DFT results

With AM05, we obtain for Nb3Co4Ge4 (Immm, no. 71) an electronic density of states near the Fermi level (within about 0.4 eV) of 0.715 states/eV per atom.